Calculated properties

At the PBEsol level, a (110) slab of Ir3Ni in Pmmm, No. 47 (4.4 Å slab) shows a surface formation energy of 2.56 J/m2. According to HSE06, the (010) surface of Ge3SiC4 in Cm (9.8 Å film) (remark: doubtful: it includes the strain energy of another functional's geometry) has a surface formation energy of 1.13 J/m2. At the PBEsol level, a (001) slab of La2Mg2NSb2 in I4/mmm, No. 139 (8.0 Å slab) shows a surface formation energy of 0.45 J/m2. At the r2SCAN level, a (100) slab of AlGa4Sb5 in I-4m2, No. 119 (8.7 Å slab) shows a surface formation energy of 0.58 J/m2. According to PET-OMat-S (machine-learned potential), a (11-20) slab of AgS2Y in P3m1, No. 156 (4.0 Å slab) has a surface formation energy of 0.42 J/m2. According to HSE06, a (010) slab of NiO6V2 in Amm2, No. 38 (10.7 Å slab) has a surface formation energy of 0.47 J/m2. According to MS1, a (11-20) slab of As2HfMg in R-3m, No. 166 (7.6 Å slab) (remark: doubtful: it includes the strain energy of another functional's geometry) has a surface formation energy of 0.97 J/m2. According to r²SCAN+rVV10, a (010) slab of PdPtSi2 in P21/m, No. 11 (3.6 Å slab) (remark: doubtful: it includes the strain energy of another functional's geometry) has a surface formation energy of 1.50 J/m2. At the HSE06 level, a (10-11) slab of CuIn4Pd2 in R-3m, No. 166 (7.3 Å slab) (remark: doubtful: it includes the strain energy of another functional's geometry) shows a surface formation energy of 0.69 J/m2. At the vdW-DF-C09 level, the (110) surface of RuCuAl2 in Fm-3m (6.3 Å film) (remark: doubtful: it includes the strain energy of another functional's geometry) shows a surface formation energy of 1.93 J/m2. At the r2SCAN level, a (010) slab of Cs4O4Rh in C2/m, No. 12 (13.2 Å slab) shows a surface formation energy of 0.47 J/m2. According to r2SCAN, a (10-11) slab of S2SeY4 in R-3m, No. 166 (13.3 Å slab) has a surface formation energy of 1.11 J/m2. At the PET-OMAD-S (machine-learned potential) level, the (010) surface of Hf2Zr2NbN5 in Imm2 (6.8 Å film) shows a surface formation energy of 1.31 J/m2. At the r2SCAN level, a (110) slab of GaRu5Ti4 in P4/mmm, No. 123 (4.3 Å slab) shows a surface formation energy of 2.53 J/m2. According to PBEsol, a (010) slab of Cu2NiO3 in Pmmn, No. 59 (4.7 Å slab) (remark: not the ground state) has a surface formation energy of 0.92 J/m2. According to r2SCAN, a (11-20) slab of Bi2HfP2Ti3 in P3m1, No. 156 (3.7 Å slab) has a surface formation energy of 0.99 J/m2.